freestanding (111)-oriented HfO₂ thin film 10 cation layers thick, cut from the ferroelectric orthorhombic Pca2_1 phase, c as polar axis, positive polar surface functionalized with OH⁻ and negative one with H⁺, areal density 1 per 45 Å² each by one-shot HSE06 on r2SCAN+rVV10 orbitals and geometries (remark: not checked against measurements) → E_surf (mean of both faces, relative to the crystal and free H2O at 0 K) 0.97 J/m², excess energy over the bulk monoclinic (P21/c) polymorph and free H₂O molecules at 0 K 208.0 meV per cation, parent bulk phase energy with the monoclinic (P21/c) bulk set to zero 71.9 meV per cation, energy of reaction of the pristine film with H₂O, per charge pair formed on its faces (negative if exothermic) -3.055 eV